Simulation summary

When the reaction O-Hf(OiPr)3* + H2O → O-Hf(OH)(OiPr)2* + iPrOH (co-reactant's ligand exchange; following O-H* + Hf(OiPr)4 → O-Hf(OiPr)3* + iPrOH; the grafted Hf is bonded to one O and one OH of the surface) on alpha-cristobalite SiO2 (101) surface, single silanol coverage 4.9 /nm² (1.63 nm² surface cell) is calculated with transition-state theory on rev-vdW-DF2//r2SCAN+rVV10 (remark: r2SCAN+rVV10 missed its lab check on barriers; the products lie above the transition state; the reference surface relaxed to a lower form), the log₁₀ of the rate of crossing the barrier from the gas, per free site, in s⁻¹, at p = 1 Torr and T = 400 °C is 4.8, the log k (base 10, s⁻¹) referenced to the adsorbed state, T = 100 °C is 8.3, the log k (base 10, s⁻¹) referenced to the adsorbed state, T = 200 °C is 9.2, the log k (base 10, s⁻¹) referenced to the adsorbed state, T = 300 °C is 9.8 and the log k (base 10, s⁻¹) referenced to the adsorbed state, T = 400 °C is 10.2.
We ran transition-state theory on ωB97M-V//r2SCAN+rVV10 on the reaction Si-H* + ZrCl4 → Si-ZrCl3* + HCl (ligand exchange on a hydrogen-ended surface) on Si(100)-2×1 with both atoms of every dimer capped by a single H (1.18 nm² surface cell) (remark: not checked against measurements; the products lie above the transition state) and found that its log₁₀ of the rate of crossing the barrier from the gas, per free site, in s⁻¹, at p = 1 Torr and T = 100 °C is -14.7, its log₁₀ of the rate of crossing the barrier from the gas, per free site, in s⁻¹, at p = 1 Torr and T = 200 °C is -11.1, its log₁₀ of the rate of crossing the barrier from the gas, per free site, in s⁻¹, at p = 1 Torr and T = 300 °C is -8.8, its log₁₀ of the rate of crossing the barrier from the gas, per free site, in s⁻¹, at p = 1 Torr and T = 400 °C is -7.1, its log k (base 10, s⁻¹) referenced to the adsorbed state, T = 100 °C is -10.5 and its log k (base 10, s⁻¹) referenced to the adsorbed state, T = 200 °C is -5.5.